First-principles data

| Crystal | Functional | Remark | Hopping rate per path along the step edge, at its foot, at 25 °C [s⁻¹] | Hopping rate per path along the step edge, at its foot, at 100 °C [s⁻¹] | Hopping rate per path along the step edge, at its foot, at 250 °C [s⁻¹] | Hopping rate per path along the step edge, at its foot, at 400 °C [s⁻¹] |
|---|---|---|---|---|---|---|
| single Rh adatom at an A-type step on Rh(111) with 50% Ta in the edge row, at every other site | transition-state theory on r2SCAN+rVV10 with PBEsol's prefactor | this method missed its lab check on barriers; the program warned about an electronic state; the slab's magnetism may be an artefact; the added element's arrangement is assumed | 5.1e-05 | 0.13 | 960 | 130000 |
| single Cu adatom at a B-type step on Cu(111) with Ge in every other edge site | transition-state theory on RPBE with r2SCAN+rVV10's prefactor | the same calculation in r2SCAN+rVV10 missed its lab check on barriers; the added element's arrangement is assumed | 4e+06 | 5.8e+07 | 1.2e+09 | 6.8e+09 |